First-principles data

r²SCAN+U run on CaNiSnO(PO4)2 (Pnma) finished: mean Bader basin volume (Ca) = 12.7 Å³, mean Bader basin volume (Ni) = 9.2 Å³, mean Bader basin volume (Sn) = 10.1 Å³, mean Bader basin volume (P) = 2.8 Å³, mean Bader basin volume (O) = 15.4 Å³
r²SCAN run on orthorhombic As3 Ti1 V2 (Pmc2₁) finished: mean Bader basin volume (Ti) = 10.6 Å³, mean Bader basin volume (V) = 11.1 Å³, mean Bader basin volume (As) = 21.8 Å³
r²SCAN run on Co3Rh5 (Cmmm) finished: mean Bader basin volume (Co) = 10.4 Å³, mean Bader basin volume (Rh) = 14.6 Å³
r²SCAN run on rhombohedral P1 Sc2 Tl1 (R-3m) finished: mean Bader basin volume (Sc) = 12.0 Å³, mean Bader basin volume (Tl) = 36.7 Å³, mean Bader basin volume (P) = 27.4 Å³
r²SCAN+rVV10 run on monoclinic RbAuCl₄ (rubidium tetrachloroaurate) (C2/c) finished: mean Bader basin volume (Rb) = 27.2 Å³, mean Bader basin volume (Au) = 21.5 Å³, mean Bader basin volume (Cl) = 30.0 Å³
r²SCAN+U run on Pu2(SO4)3 (C2/c) finished: mean Bader basin volume (Pu) = 19.5 Å³, mean Bader basin volume (S) = 3.5 Å³, mean Bader basin volume (O) = 17.7 Å³
r²SCAN run on monoclinic Cu6 Ti1 Zn1 (C2/m) finished: mean Bader basin volume (Ti) = 9.7 Å³, mean Bader basin volume (Cu) = 12.8 Å³, mean Bader basin volume (Zn) = 11.8 Å³
r²SCAN run on orthorhombic Ge2 In3 Ni5 (Cmcm) finished: mean Bader basin volume (Ni) = 12.4 Å³, mean Bader basin volume (In) = 17.7 Å³, mean Bader basin volume (Ge) = 15.9 Å³
r²SCAN+rVV10 run on orthorhombic Fr2 In1 Na1 Sb2 (Ibam) finished: mean Bader basin volume (Fr) = 47.5 Å³, mean Bader basin volume (Na) = 10.8 Å³, mean Bader basin volume (In) = 25.5 Å³, mean Bader basin volume (Sb) = 52.9 Å³
r²SCAN run on orthorhombic Rh5 Ru3 (Pmm2) finished: mean Bader basin volume (Ru) = 13.4 Å³, mean Bader basin volume (Rh) = 13.8 Å³
r²SCAN+rVV10 run on cubic Cr2 Mn1 Te4 (Fd-3m) finished: mean Bader basin volume (Mn) = 17.1 Å³, mean Bader basin volume (Cr) = 12.4 Å³, mean Bader basin volume (Te) = 36.6 Å³
r²SCAN run on tetragonal Ag1 Pd9 V2 (P4/mmm) finished: mean Bader basin volume (V) = 10.0 Å³, mean Bader basin volume (Pd) = 15.9 Å³, mean Bader basin volume (Ag) = 15.2 Å³
r²SCAN run on tetragonal ordered ScSb₀.₂As₀.₈ (I4/m) finished: mean Bader basin volume (Sc) = 11.3 Å³, mean Bader basin volume (Sb) = 34.9 Å³, mean Bader basin volume (As) = 30.9 Å³
r²SCAN+rVV10 run on Tl3GdI6 (C2) finished: mean Bader basin volume (Tl) = 33.3 Å³, mean Bader basin volume (Gd) = 18.5 Å³, mean Bader basin volume (I) = 52.1 Å³
r²SCAN run on FeCo3 (P21/m) finished: mean Bader basin volume (Fe) = 10.9 Å³, mean Bader basin volume (Co) = 11.3 Å³
r²SCAN run on rhombohedral Ag2 Al1 Ga4 (R-3m) finished: mean Bader basin volume (Ag) = 18.4 Å³, mean Bader basin volume (Ga) = 17.8 Å³, mean Bader basin volume (Al) = 12.8 Å³
r²SCAN run on orthorhombic Co1 Sn2 Y1 (Immm) finished: mean Bader basin volume (Y) = 16.8 Å³, mean Bader basin volume (Co) = 17.1 Å³, mean Bader basin volume (Sn) = 25.8 Å³
r²SCAN run on monoclinic Pd3 Zn8 (C2/m) finished: mean Bader basin volume (Pd) = 17.6 Å³, mean Bader basin volume (Zn) = 12.5 Å³
r²SCAN run on orthorhombic Co6 Ge6 Mg1 (Immm) finished: mean Bader basin volume (Mg) = 5.5 Å³, mean Bader basin volume (Co) = 11.5 Å³, mean Bader basin volume (Ge) = 15.3 Å³
r²SCAN run on tetragonal Ge4 La2 Pt3 Sc1 (P-4m2) finished: mean Bader basin volume (La) = 21.7 Å³, mean Bader basin volume (Sc) = 11.5 Å³, mean Bader basin volume (Pt) = 24.6 Å³, mean Bader basin volume (Ge) = 18.5 Å³
r²SCAN+U run on monoclinic Ni1 O3 Rb3 (C2/m) finished: mean Bader basin volume (Rb) = 24.9 Å³, mean Bader basin volume (Ni) = 10.6 Å³, mean Bader basin volume (O) = 17.5 Å³
r²SCAN run on cubic ordered Ba₀.₅Ca₀.₅Pt₂ (F-43m) finished: mean Bader basin volume (Ba) = 21.6 Å³, mean Bader basin volume (Ca) = 13.1 Å³, mean Bader basin volume (Pt) = 21.4 Å³
r²SCAN+rVV10 run on tetragonal Bi2 La4 Ni1 (I4/mmm) finished: mean Bader basin volume (La) = 26.4 Å³, mean Bader basin volume (Ni) = 21.1 Å³, mean Bader basin volume (Bi) = 50.7 Å³
r²SCAN+rVV10 run on orthorhombic As1 Ba2 Hg1 P1 (Cmc2₁) finished: mean Bader basin volume (Ba) = 28.9 Å³, mean Bader basin volume (Hg) = 27.3 Å³, mean Bader basin volume (As) = 36.0 Å³, mean Bader basin volume (P) = 34.8 Å³
r²SCAN+rVV10 run on triclinic C₃₂H₂₈Ag₂F₂N₂O₄ (P-1) finished: mean Bader basin volume (Ag) = 20.3 Å³, mean Bader basin volume (C) = 10.2 Å³, mean Bader basin volume (O) = 15.1 Å³, mean Bader basin volume (N) = 13.4 Å³, mean Bader basin volume (H) = 6.4 Å³, mean Bader basin volume (F) = 15.1 Å³
r²SCAN+rVV10 run on C26H36NiO4P2 (P-1) finished: mean Bader basin volume (Ni) = 9.3 Å³, mean Bader basin volume (H) = 6.9 Å³, mean Bader basin volume (C) = 11.0 Å³, mean Bader basin volume (P) = 11.3 Å³, mean Bader basin volume (O) = 14.9 Å³
r²SCAN+rVV10 run on orthorhombic Cl5 Na2 Sc1 (Cmcm) finished: mean Bader basin volume (Na) = 9.5 Å³, mean Bader basin volume (Sc) = 9.8 Å³, mean Bader basin volume (Cl) = 34.4 Å³
r²SCAN+rVV10 run on triclinic Ag1 Ce1 I6 (P-1) finished: mean Bader basin volume (Ag) = 19.7 Å³, mean Bader basin volume (Ce) = 20.0 Å³, mean Bader basin volume (I) = 47.3 Å³
r²SCAN run on rhombohedral Co1 Ni2 Sc4 Zn1 (R-3m) finished: mean Bader basin volume (Sc) = 11.2 Å³, mean Bader basin volume (Co) = 21.1 Å³, mean Bader basin volume (Ni) = 21.9 Å³, mean Bader basin volume (Zn) = 21.4 Å³
r²SCAN run on tetragonal In1 Ir1 Pt1 Zr1 (I-4m2) finished: mean Bader basin volume (Zr) = 12.4 Å³, mean Bader basin volume (Ir) = 21.2 Å³, mean Bader basin volume (Pt) = 20.6 Å³, mean Bader basin volume (In) = 15.2 Å³
r²SCAN run on Heusler Ni2ZrGa (Fm-3m) finished: mean Bader basin volume (Ni) = 14.2 Å³, mean Bader basin volume (Zr) = 12.8 Å³, mean Bader basin volume (Ga) = 14.5 Å³
r²SCAN run on monoclinic Ba3 O21 Ta4 Ti4 (C2/c) finished: mean Bader basin volume (Ba) = 23.4 Å³, mean Bader basin volume (Ti) = 6.9 Å³, mean Bader basin volume (Ta) = 9.0 Å³, mean Bader basin volume (O) = 13.5 Å³